Computed values

## non-crystalline In₂O₃, O atom (bonded to 3 In; to 4 In without the defect; 2.79 Å from the defect) at an O vacancy (charge +2; the missing O was bonded to 3 In; nearest metals In at 2.2 Å, In at 2.4 Å, In at 2.6 Å, In at 3.2 Å and In at 3.6 Å)
LAK on r2SCAN geometries results
remark: such values missed their lab check; a learned potential made the glass
C_Q(¹⁷O): 5.07 MHz

## the gas-phase abstraction In(CH3)3 + H → In(CH2)(CH3)2 + H2
transition-state theory with Eckart tunneling on PBE0-D3(BJ)//ωB97X-D3(BJ) results
base-10 logarithm of the limiting high-pressure rate constant k∞ in cm³ molecule⁻¹ s⁻¹ at 100 °C: -13.3
base-10 logarithm of the limiting high-pressure rate constant k∞ in cm³ molecule⁻¹ s⁻¹ at 200 °C: -12.7
base-10 logarithm of the limiting high-pressure rate constant k∞ in cm³ molecule⁻¹ s⁻¹ at 300 °C: -12.3
base-10 logarithm of the limiting high-pressure rate constant k∞ in cm³ molecule⁻¹ s⁻¹ at 400 °C: -12.0

## (110) facet of body-centred cubic W with 7.9 N atoms per 100 Å² placed on it at random and then annealed, mean of 2 samples, 114 Å² surface cell
LAK + Boltzmann transport results
remark: the same calculation in r2SCAN missed its lab check
1 - p (0 for a specular surface): 0.589
resistivity size-effect coefficient per surface, Δρ × t, thick-film limit, average over current directions: 9.61 μΩ cm nm
thickness-normalized surface resistivity contribution, Δρ·t per surface, thick film, [001] current direction: 13.50 μΩ cm nm
thickness-normalized surface resistivity contribution, Δρ·t per surface, thick film, [11̄0] current direction: 5.69 μΩ cm nm

## 2H-MoTe2 [P63/mmc], interstitial P
HSE06 hybrid DFT results
remark: a lower state may be missing; this method missed its lab check
highest stable charge state: 1 e
minimum stable charge q_min: 0.00 e

## alpha-quartz silicon dioxide [P3₂21, trigonal], complex of the oxygen self-interstitial and a carbon-on-silicon substitution (Oᵢ–C_Si), charge +1, C1 symmetry, local vibrational mode: the highest of 2
r2SCAN meta-GGA results
remark: its lab check passed, but had no case like this
mode frequency (harmonic): 1525 cm^-1
harmonic LVM frequency (defect carbon as ¹³C instead of ¹²C): 1486 cm^-1
ω_harm (¹⁶O→¹⁸O, one O at 1.28 Å from defect C): 1508 cm^-1

## monoclinic (P21/c) Hf0.5Zr0.5O2 with Ti on 3.12% of the cation sites, stress-free, one quasi-random Zr16Hf15TiO64 cell
HSE06 hybrid DFT results
remark: not checked against measurements
mean optical dielectric constant: 4.44

## aluminium nitride, complex of a titanium-on-aluminum substitution and a lithium-on-aluminum substitution (Ti_Al–Li_Al), in its lowest form at each charge
HSE06 hybrid DFT results
remark: not checked against measurements
minimum eigenvalue of the elastic dipole tensor P(q = -2), electron chemical potential at the VBM (positive for a defect that expands the host): -7.6 eV
middle eigenvalue of the elastic dipole tensor, charge state -2, EF at the valence band maximum (positive for lattice expansion): 21.5 eV
largest principal value of the elastic dipole tensor in charge state -2 with the Fermi level at the VBM (positive for lattice expansion): 21.7 eV

## Bi/1H-MoTe₂ monolayer with one upper-face Te monovacancy (one Bi atom, no substrate)
HSE06+rVV10 on r2SCAN+rVV10 geometries results
remark: not checked against measurements
penetration barrier from above, relative to the landing site: 5.80 eV
Eb(bottom→top) through the sheet, referenced to the landing site: 2.37 eV

## amorphous Ga-Zn-O with Ga:Zn = 1:5, Zn atom (bonded to 4 O at 1.93 to 2.04 Å) (the higher in coupling of 2 such), defect-free, quenched sample 2
HSE06 on r2SCAN geometries results
remark: such values missed their lab check; a learned potential made the glass
⁶⁷Zn quadrupolar coupling constant C_Q: 22.8 MHz

## aqueous half-reaction [RuO(H2O)5]²⁺ + H⁺ + e⁻ ⇌ [Ru(OH)(H2O)5]²⁺
r2SCAN-D4/SMD//B3LYP-D4 with no outer waters results
remark: the same calculation in ωB97M-V/SMD missed its lab check; the method's mean absolute error on like measurements is 0.26 V
standard electrode potential vs SHE: 0.68 V

## amorphous In-Ga-O with In:Ga = 3:1, Ga atom (bonded to 4 O at 1.82 to 1.87 Å), defect-free, quenched sample 4
HSE06 on r2SCAN geometries results
remark: such values missed their lab check; a learned potential made the glass
⁷¹Ga C_Q: 9.6 MHz

## H_i near the SiO₂/Si(001) interface in model 3, 5.6 Å into the amorphous SiO2 from interface 1, bonded to 1 O at charge +1, bonded to 1 Si at charge -1
HSE06 hybrid DFT results
remark: one site in one model; shallow levels aren't counted; its depth differs with its charge
stable charge state at the Si VBM: 1 e
stable charge state with the Fermi level at the conduction band minimum of Si: -1 e

## gas-phase reaction WOBr4 → WOBr3 + Br
a collision-limit estimate on CCSD(T)//PBE0-D3(BJ) results
remark: not checked against measurements
upper limit of log10 k∞ (k∞ in s⁻¹) at 200 °C: -4.3
upper limit of log10 k∞ (k∞ in s⁻¹) at 300 °C: -0.5
upper limit of log10 k∞ (k∞ in s⁻¹) at 400 °C: 2.2

## amorphous HfO₂ with 6.7 OH/nm², (cyclopentadienyl)trimethoxohafnium adsorbed on a full inhibitor layer of bis(dimethylamino)dimethylsilane (bound by SiMe2(NMe2)2 + H* → SiC4H12N* + C2H7N; 1.7 per nm²), 1.19 nm² cell
transition-state theory on ωB97M-V//r2SCAN+rVV10 results
remark: not checked against measurements; one patch of a glass that a learned potential made; with estimated vibrations
Arrhenius activation energy of molecular desorption at 250 °C: 0.83 eV
lg(k_des/s⁻¹), molecular desorption, T = 150 °C: 8.4
lg(k_des/s⁻¹), molecular desorption, T = 250 °C: 10.3
lg(k_des/s⁻¹), molecular desorption, T = 350 °C: 11.6

## 4H-carborundum, copper interstitial migration, path: the lowest for long-range travel, charge +1
DFT (PBEsol) results
remark: not checked against measurements
diffusion barrier: 1.68 eV

## Ti(O)H + H⁻ channel of DEA to gaseous Ti(O)H₂
ωB97M-V//ωB97X-D3(BJ) results
remark: not checked against measurements
thermochemical threshold Eth(0 K): 1.81 eV